DFT results

Ca₄GeSeTe₄ (I4)
functional: HSE06
energy of mixing from Ca4GeSe5 and Ca4GeTe5 in the I4 structure: 9.459 meV/atom